Simulation summary

At the MACE-MPA-0 (machine-learned potential) level, MgPdO3 in R-3, rhombohedral shows an elastic constant C44 of 62.37 GPa, a highest zone-centre vibration of the computed cell of 579.3 cm⁻¹, a Poisson's ratio (Hill average) of 0.318, a longitudinal speed of sound in a polycrystal of 6.465 km/s, a transverse speed of sound in a polycrystal of 3.343 km/s and an elastic Debye temperature of 501.8 K.
At the PET-MAD-S 1.6 (machine-learned potential) level, Cd3Zn2Te5 in I-4m2 shows an elastic constant C44 of 22.82 GPa, a Poisson's ratio (Hill average) of 0.319, a longitudinal speed of sound in a polycrystal of 3.360 km/s, a transverse speed of sound in a polycrystal of 1.733 km/s and an elastic Debye temperature of 181.2 K.
At the MACE-MPA-0 (machine-learned potential) level, Pt8In in I4/mmm, tetragonal shows an elastic constant C44 of 67.74 GPa, a Poisson's ratio (Hill average) of 0.389, a longitudinal speed of sound in a polycrystal of 3.913 km/s, a transverse speed of sound in a polycrystal of 1.666 km/s and an elastic Debye temperature of 222.2 K.
According to MACE-MPA-0 (machine-learned potential), Ti2RhN in R-3m, rhombohedral has an elastic constant C44 of 35.21 GPa, a Poisson's ratio (Hill average) of 0.348, a longitudinal speed of sound in a polycrystal of 6.090 km/s, a transverse speed of sound in a polycrystal of 2.943 km/s and an elastic Debye temperature of 424.2 K.
According to PET-OMat-S (machine-learned potential), V2CrCo in P4/mmm has an elastic constant C44 of 58.82 GPa, a Poisson's ratio (Hill average) of 0.345, a longitudinal speed of sound in a polycrystal of 6.358 km/s, a transverse speed of sound in a polycrystal of 3.093 km/s and an elastic Debye temperature of 450.3 K.
According to PET-OMat-S (machine-learned potential), Y4AsTe3 in I4/mmm, tetragonal has an elastic constant C44 of 13.56 GPa, a Poisson's ratio (Hill average) of 0.309, a longitudinal speed of sound in a polycrystal of 4.039 km/s, a transverse speed of sound in a polycrystal of 2.122 km/s and an elastic Debye temperature of 231.6 K.
At the MEAM (force field) level, Ag2Cu7 in I4/mmm, tetragonal (remark: doubtful: it relaxed to a cell whose proportions differ from the given one's by over 8%) shows an elastic constant C44 of 75.19 GPa, a Poisson's ratio (Hill average) of 0.331, a longitudinal speed of sound in a polycrystal of 4.648 km/s, a transverse speed of sound in a polycrystal of 2.335 km/s and an elastic Debye temperature of 332.2 K.
At the SevenNet-0 (machine-learned potential) level, MgLaIrGe2 in I-4m2, tetragonal shows an elastic constant C44 of 29.65 GPa, a Poisson's ratio (Hill average) of 0.370, a longitudinal speed of sound in a polycrystal of 4.122 km/s, a transverse speed of sound in a polycrystal of 1.871 km/s and an elastic Debye temperature of 231.3 K.
According to MACE-MPA-0 (machine-learned potential), BaPdInSn2 in I4mm has an elastic constant C44 of 22.01 GPa, a Poisson's ratio (Hill average) of 0.316, a longitudinal speed of sound in a polycrystal of 3.219 km/s, a transverse speed of sound in a polycrystal of 1.669 km/s and an elastic Debye temperature of 183.3 K.
At the PET-OMat-S (machine-learned potential) level, Mg2Au3Bi in P4/mmm, tetragonal shows an elastic constant C44 of 32.32 GPa, a Poisson's ratio (Hill average) of 0.386, a longitudinal speed of sound in a polycrystal of 3.003 km/s, a transverse speed of sound in a polycrystal of 1.295 km/s and an elastic Debye temperature of 159.9 K.
At the SevenNet-0 (machine-learned potential) level, TaPdZn2 in P4/mmm, tetragonal (remark: doubtful: it relaxed to a cell whose proportions differ from the given one's by over 8%) shows an elastic constant C44 of 62.34 GPa, a Poisson's ratio (Hill average) of 0.408, a longitudinal speed of sound in a polycrystal of 4.345 km/s, a transverse speed of sound in a polycrystal of 1.710 km/s and an elastic Debye temperature of 231.9 K.
At the PET-OMAD-S (machine-learned potential) level, InAl2P2Sb in I-4m2, tetragonal shows an elastic constant C44 of 41.90 GPa, a Poisson's ratio (Hill average) of 0.292, a Vickers hardness (empirical estimate) of 4.748 GPa, a longitudinal speed of sound in a polycrystal of 5.205 km/s, a transverse speed of sound in a polycrystal of 2.823 km/s and an elastic Debye temperature of 321.9 K.
According to r2SCAN+D3(BJ), ZrSi3S8 in P-3m1, trigonal has an elastic constant C44 of 9.66 GPa and a Poisson's ratio (Hill average) of 0.238.
At the MACE-MPA-0 (machine-learned potential) level, RhCo3 in P63/mmc, hexagonal shows an elastic constant C44 of 77.23 GPa, a Poisson's ratio (Hill average) of 0.305, a longitudinal speed of sound in a polycrystal of 5.733 km/s, a transverse speed of sound in a polycrystal of 3.036 km/s and an elastic Debye temperature of 442.6 K.
At the SevenNet-l3i5 (machine-learned potential) level, CdBeZnHgTe4 in I-4, tetragonal shows an elastic constant C44 of 23.11 GPa, a highest zone-centre vibration of the computed cell of 353.7 cm⁻¹, an energy of mixing from CdZn2HgTe4 and CdBe2HgTe4 in the I-4 structure of -1.558 meV/atom, a Poisson's ratio (Hill average) of 0.327, a longitudinal speed of sound in a polycrystal of 3.251 km/s and a transverse speed of sound in a polycrystal of 1.649 km/s.
At the PET-OMat-S (machine-learned potential) level, V8Pd in I4/mmm, tetragonal shows an elastic constant C44 of 43.74 GPa, a highest zone-centre vibration of the computed cell of 299.2 cm⁻¹, a Poisson's ratio (Hill average) of 0.372, a longitudinal speed of sound in a polycrystal of 5.911 km/s, a transverse speed of sound in a polycrystal of 2.669 km/s and an elastic Debye temperature of 375.2 K.
According to PBEsol, NH4At in P-43m, cubic has an elastic constant C44 of 7.58 GPa, a Poisson's ratio (Hill average) of 0.272, a longitudinal speed of sound in a polycrystal of 2.494 km/s, a transverse speed of sound in a polycrystal of 1.397 km/s and an elastic Debye temperature of 193.2 K.
At the MACE-MPA-0 (machine-learned potential) level, Ag2CuSbSe4 in I-42m, tetragonal shows an elastic constant C44 of 15.43 GPa, a Poisson's ratio (Hill average) of 0.392, a longitudinal speed of sound in a polycrystal of 3.284 km/s, a transverse speed of sound in a polycrystal of 1.385 km/s and an elastic Debye temperature of 155.9 K.
According to PET-OMAD-S (machine-learned potential), Sr2Pd4As3 in I-4m2, tetragonal has an elastic constant C44 of 29.95 GPa, a Poisson's ratio (Hill average) of 0.347, a longitudinal speed of sound in a polycrystal of 4.235 km/s, a transverse speed of sound in a polycrystal of 2.050 km/s and an elastic Debye temperature of 251.2 K.
At the PET-OMat-S (machine-learned potential) level, Co12Ni3Pd in P-6m2 shows an elastic constant C44 of 74.57 GPa, a highest zone-centre vibration of the computed cell of 308.1 cm⁻¹, an energy of mixing from Co3Ni and Co3Pd in the P-6m2 structure of -0.948 meV/atom, a Poisson's ratio (Hill average) of 0.274, a longitudinal speed of sound in a polycrystal of 5.606 km/s and a transverse speed of sound in a polycrystal of 3.130 km/s.
According to MACE-MPA-0 (machine-learned potential), Nb4W3 in R-3m, rhombohedral has an elastic constant C44 of 103.8 GPa, a Poisson's ratio (Hill average) of 0.376, a longitudinal speed of sound in a polycrystal of 5.250 km/s, a transverse speed of sound in a polycrystal of 2.338 km/s and an elastic Debye temperature of 304.2 K.
According to MACE-MPA-0 (machine-learned potential), La2AgSi3 in P-6m2 has an elastic constant C44 of 44.17 GPa, a Poisson's ratio (Hill average) of 0.270, a longitudinal speed of sound in a polycrystal of 4.749 km/s, a transverse speed of sound in a polycrystal of 2.664 km/s and an elastic Debye temperature of 311.3 K.
At the PET-OMat-S (machine-learned potential) level, Mg2YCu9 in R-3m, rhombohedral shows an elastic constant C44 of 38.72 GPa and a Poisson's ratio (Hill average) of 0.325.
At the r²SCAN level, MgCu2TiS4 in I-4, tetragonal shows an elastic constant C44 of 28.09 GPa, a Poisson's ratio (Hill average) of 0.372, a longitudinal speed of sound in a polycrystal of 5.517 km/s, a transverse speed of sound in a polycrystal of 2.488 km/s and an elastic Debye temperature of 310.0 K.
At the SevenNet-l3i5 (machine-learned potential) level, TiCoSi4 in R-3m, rhombohedral shows an elastic constant C44 of 73.80 GPa, a Poisson's ratio (Hill average) of 0.369, a longitudinal speed of sound in a polycrystal of 6.356 km/s, a transverse speed of sound in a polycrystal of 2.893 km/s and an elastic Debye temperature of 396.5 K.
According to PET-OMat-S (machine-learned potential), HfTiGe in P-62m, hexagonal has an elastic constant C44 of 91.11 GPa, a Poisson's ratio (Hill average) of 0.272, a longitudinal speed of sound in a polycrystal of 5.017 km/s, a transverse speed of sound in a polycrystal of 2.810 km/s and an elastic Debye temperature of 356.2 K.
At the PET-OMAD-S+D3(BJ) (machine-learned potential) level, zinc orthovanadate in R-3m, rhombohedral shows an elastic constant C44 of 62.95 GPa, a highest zone-centre vibration of the computed cell of 844.7 cm⁻¹, a Poisson's ratio (Hill average) of 0.316, a longitudinal speed of sound in a polycrystal of 6.498 km/s, a transverse speed of sound in a polycrystal of 3.370 km/s and an elastic Debye temperature of 508.6 K.
According to PET-OMat-S (machine-learned potential), Zr3Ta3NiGe2 in P-62m has an elastic constant C44 of 73.52 GPa, a highest zone-centre vibration of the computed cell of 256.0 cm⁻¹, an energy of mixing from Zr6NiGe2 and Ta6NiGe2 in the P-62m structure of 106.4 meV/atom, a Poisson's ratio (Hill average) of 0.299, a longitudinal speed of sound in a polycrystal of 4.894 km/s and a transverse speed of sound in a polycrystal of 2.618 km/s.
According to PET-OMAD-S (machine-learned potential), NbVInC in P-3m1, trigonal has an elastic constant C44 of 95.42 GPa and a Poisson's ratio (Hill average) of 0.249.
According to PET-OMat-S (machine-learned potential), ScPt5Zn4 in P4/mmm, tetragonal has an elastic constant C44 of 79.71 GPa, a Poisson's ratio (Hill average) of 0.341, a longitudinal speed of sound in a polycrystal of 4.154 km/s, a transverse speed of sound in a polycrystal of 2.041 km/s and an elastic Debye temperature of 275.6 K.
According to PET-OMat-S (machine-learned potential), Ag8P in I4/mmm, tetragonal has an elastic constant C44 of 31.35 GPa, a Poisson's ratio (Hill average) of 0.418, a longitudinal speed of sound in a polycrystal of 3.376 km/s, a transverse speed of sound in a polycrystal of 1.266 km/s and an elastic Debye temperature of 164.4 K.
According to PET-OMAD-S+D3(BJ) (machine-learned potential), SnZnTe2 in P63mc, hexagonal has an elastic constant C44 of 9.33 GPa and a Poisson's ratio (Hill average) of 0.304.